First-principles data

1. Ti_Mo substitutional defect at the (114) symmetric [1-10]-tilt grain boundary in C11b MoSi₂, most stable site, solute coverage of 1 atom per 0.81 nm²: r2SCAN meta-GGA shortest Ti-Si distance from the solute 2.55 Å, shortest Ti-Mo distance from the solute 3.03 Å, Bader charge of the Ti solute 1.26 e, Hirshfeld magnetic moment of the Ti solute 0.00 μB, Voronoi volume of the Ti solute 14.4 Å³
2. pre-reaction adduct for gas-phase formation of SiCl(CH₃)₃ and Si(OCH₃)(OSiH₃)₃ from Si(CH₃)₃(OCH₃) and SiCl(OSiH₃)₃, singlet; second reactant: a molecular model of a chloride; surface modeled: silica: ωB97M-V//ωB97X-D3(BJ) (remark: not checked against measurements) enthalpy at 298 K relative to the separated reactants -32.9 kJ/mol
3. cubic Y2O3 (Ia-3), Ca on Y's site next to Ge on Y's site, charge +1, spin 1/2, on the Y site with 6 O at a mean 2.28 Å and the Y site with 6 O at a mean 2.28 Å, about C1 symmetry, nucleus: O with 2 Y at 2.23 to 2.29 Å and 1 Ca at 2.38 Å, with the most spin: HSE06 hybrid DFT principal ¹⁷O hyperfine value (smallest in size) 83.9 MHz, principal ¹⁷O hyperfine value (middle in size) 85.5 MHz, principal ¹⁷O hyperfine value (largest in size) -292 MHz, core-polarization part of the isotropic ¹⁷O hyperfine coupling 107 MHz
4. (10-10)-oriented GaN with an otherwise clean surface and +1.5% in-plane biaxial strain, reaction CH3* + H* → CH4(g) (recombinative desorption) at two bonded surface atoms (Ga-CH3 and N-H), 1.35 nm² slab cell: r2SCAN+rVV10 (remark: this method missed its lab check on barriers) activation barrier 2.36 eV, reverse barrier (from the adsorbed products) 0.99 eV
5. non-crystalline In-Ga oxide of metal composition In:Ga = 1:2, O atom (bonded to 1 In and 2 Ga at 1.83 to 2.16 Å), quenched sample no. 5, free of defects: LAK on r2SCAN geometries (remark: such values missed their lab check; a learned potential made the glass) quadrupole coupling C_Q of ¹⁷O 4.42 MHz
6. subsurface interstitial B under the Mo(111) surface, 1.9 B atoms/nm², most stable site up to 2.15 Å deep: rev-vdW-DF2 (remark: a host atom moved far off its site) height of B above the clean surface's top atoms -2.32 Å, distance from B to the nearest Mo 2.07 Å, Bader charge of B -0.66 e
7. B4 zinc oxide, N_O defect, charge state q = 0, spin S = 1/2, defect density 1×10²⁰ cm⁻³: HSE06 (partly with r2SCAN force constants) + T-matrix and Boltzmann transport (remark: the same calculation in r2SCAN missed its lab check; leaves out scattering by the defect's spin or reorientation; the change in the bonds probably reaches beyond the atoms calculated; the longest shear waves are probably too slow) mean phonon-defect scattering rate from the mass change alone (0.5 THz) 9.8e-06 ns⁻¹, mean phonon-defect scattering rate from the mass change alone (1 THz) 0.00014 ns⁻¹
8. the reaction SiH3CH3* → CH3* + SiH3* on Si-terminated CoSi2(111) precovered with 6.3 CH2CHCH2 per nm², 1.12 nm² cell: RPBE//rev-vdW-DF2 (remark: the surface itself rearranges; the barrier may be too high, as the path starts above the reactants' lowest state; a structure isn't fully relaxed; the layer rearranges into a higher form than its reference, and a lower one may exist; the search may have missed a lower arrangement of the layer; the barrier may be too low, as DFT didn't follow the whole path; the reactant is unbound in this method, so this means little) activation barrier from the adsorbed reactant 4.06 eV
9. amorphous Ga-Zn oxide (Ga:Zn = 1:5), Zn atom (bonded to 4 O; 3.25 Å from the defect) at an O vacancy holding one H (charge +1; as H on metal; the missing O was bonded to 1 Ga and 2 Zn; nearest metals Ga at 1.8 Å, Zn at 1.9 Å, Zn at 2.4 Å, Zn at 3.3 Å and Zn at 3.6 Å): r2SCAN meta-GGA (remark: such values missed their lab check; a learned potential made the glass; the sign means little, as η is near 1) quadrupole coupling C_Q of ⁶⁷Zn -25.7 MHz, field-gradient asymmetry η 0.95
10. Si₂Cl₆ on Mo₃Si(110) with Si termination and an Cl precoverage of 7.4 per nm², simulation cell of 1.35 nm² in the surface plane: RPBE//rev-vdW-DF2 (remark: the same calculation in rev-vdW-DF2 missed its lab check on clean surfaces) adsorption energy (negative if bound) 0.33 eV
11. hexagonal lanthanum oxide (P-3m1, No. 164), Si_La–N_O center, q = -1, S = 1/2, 4-fold coordinated O site with a mean La–O distance of 2.39 Å, approximate C1 symmetry: r2SCAN on HSE06 geometries (remark: this charge is never the stable one; the cell is far too small for this state) net spin on all the La atoms 0.56 electrons, net spin on all the N atoms 0.00 electrons, net spin on all the O atoms 0.43 electrons, net spin on all the Si atoms 0.00 electrons
12. GaAlAs2 (P-4m2) with Si on 3.12% of the Ga sites (3.4×10²⁰ cm⁻³), ordered alloy, periodic array of neutral dopants, at the undoped r2SCAN lattice, no spin-orbit coupling: LAK on r2SCAN geometries (remark: not checked against measurements) number of free electrons per dopant 1
13. otherwise bare InSb(110), reaction C2H5* → H* + C2H4(g) (β-hydride elimination; the group's β H atom goes to a surface Sb atom that is three or more bonds from its site) at two bonded surface atoms (In-C2H5 and bare Sb), 1.80 nm² slab cell: r2SCAN+rVV10 length of the new H-Sb bond in the product 1.70 Å
14. gas-phase dissociative ionization e⁻ + SeH(OSiMe3) → Se(OSiMe3)⁺ + H + 2 e⁻: PBE0-D3(BJ)//ωB97X-D3(BJ) (remark: not checked against measurements) thermochemical threshold energy at 0 K 10.84 eV
15. gaseous OsCp2, name: bis(cyclopentadienyl)osmium: G0W0@ωB97X-D3(BJ)//ωB97X-D3(BJ) (remark: not checked against measurements) binding energy of occupied level 13 (counted from the highest, with levels of like energy grouped) 26.6 eV, binding energy of occupied level 14 (counted from the highest, with levels of like energy grouped) 27.3 eV
16. amorphous In-Zn oxide (In:Zn = 1:5), O atom (bonded to 4 Zn; 2.77 Å from the defect) at interstitial H (charge -1; as H on metal; nearest metals Zn at 1.7 Å, In at 1.9 Å, In at 2.8 Å, Zn at 2.8 Å and Zn at 2.9 Å): HSE06 on r2SCAN geometries (remark: such values missed their lab check; a learned potential made the glass; usually not the lowest form at this charge) quadrupole coupling C_Q of ¹⁷O 2.12 MHz